DFT results

kyawthuite (bismuth antimonate), (100) facet by r²SCAN+rVV10 -> valence band maximum below the vacuum level 5.61 eV
ThTiO4 (space group I4_1/amd), (100) facet by r2SCAN -> valence band maximum below the vacuum level 7.05 eV
K2PtC2 (space group P-3m1), (10-10) facet by r2SCAN -> valence band maximum below the vacuum level 1.93 eV
Zn2ZrO4 (space group C2/m), (100) facet by r2SCAN -> valence band maximum below the vacuum level 6.30 eV
LiBaYTe3 (space group Cmcm), (011) facet by r2SCAN -> valence band maximum below the vacuum level 5.07 eV
Bi3O2S3 (space group I4/mmm), (001) facet by r2SCAN -> valence band maximum below the vacuum level 4.83 eV
GeS2 (space group R-3m), (0001) surface by r²SCAN+rVV10 -> valence band maximum below the vacuum level 6.70 eV
strontium zincate (SrZnO2) (space group Pnma), (101) facet by r²SCAN+rVV10 -> valence band maximum below the vacuum level 4.28 eV
ordered CdSe0.25S0.75 (space group R3m), (11-20) facet by r2SCAN -> valence band maximum below the vacuum level 6.13 eV
cubic GaMo4Se8, (100) facet by r2SCAN -> valence band maximum below the vacuum level 5.21 eV
KScGe2O6 (space group C2/c), (11-1) facet by r2SCAN -> valence band maximum below the vacuum level 5.79 eV
bromine(V) fluoride (BrF5) (space group Cmc2_1), (110) facet by r²SCAN+rVV10 -> valence band maximum below the vacuum level 9.63 eV
chromium monouranate (CrUO4) (space group Pbcn), (111) facet by r2SCAN -> valence band maximum below the vacuum level 4.48 eV
Mn5O8 (space group C2/m), (100) facet by r2SCAN -> valence band maximum below the vacuum level 4.36 eV
tristrontium dinitride (Sr3N2) (space group Ia-3), (111) facet by r²SCAN+rVV10 -> valence band maximum below the vacuum level 2.27 eV
InSbSe (space group Pnma), (101) facet by r²SCAN+rVV10 -> valence band maximum below the vacuum level 5.25 eV
Rb5CuO2S (space group P4/mmm), (100) facet by r²SCAN+rVV10 -> valence band maximum below the vacuum level 1.98 eV
Ag2GeS3 (space group P21/c), (001) surface by r2SCAN -> valence band maximum below the vacuum level 5.73 eV
CaZnTeS (space group P3m1), (11-20) facet by r2SCAN -> valence band maximum below the vacuum level 5.10 eV
MgGa2S4 (space group R-3m), (0001) surface by r²SCAN+rVV10 -> valence band maximum below the vacuum level 5.77 eV
AgCd2GaSe2S2 (space group Cm), (010) facet by r²SCAN+rVV10 -> valence band maximum below the vacuum level 5.82 eV
calcium monosulfide (CaS) (space group F-43m), (110) facet by r2SCAN -> valence band maximum below the vacuum level 5.23 eV
Lu3CuO6 (space group P-1), (1-10) facet by r²SCAN+U -> valence band maximum below the vacuum level 6.26 eV
BaZr2O5 (space group Cmcm), (010) facet by r2SCAN -> valence band maximum below the vacuum level 6.07 eV
sodium indate (NaInO2) (space group R-3m), (10-14) facet by r²SCAN+rVV10 -> valence band maximum below the vacuum level 5.30 eV
orthorhombic lithium indium disulfide, (010) facet by r²SCAN+rVV10 -> valence band maximum below the vacuum level 6.46 eV
Zn4O3Te (space group I-42m), (102) facet by r2SCAN -> valence band maximum below the vacuum level 5.68 eV
CaHgZn2O4 (space group I-42m), (110) facet by r2SCAN -> valence band maximum below the vacuum level 5.50 eV
CaLaGa3OS6 (space group P21), (10-2) surface by r²SCAN+rVV10 -> valence band maximum below the vacuum level 5.34 eV
grossular (Ca3Al2Si3O12), (110) facet by r2SCAN -> valence band maximum below the vacuum level 5.96 eV
γ-lithium tetrathiophosphate, (110) facet by r²SCAN+rVV10 -> valence band maximum below the vacuum level 6.00 eV
BiCuTe2 (space group Pnma), (001) surface by r2SCAN -> valence band maximum below the vacuum level 5.02 eV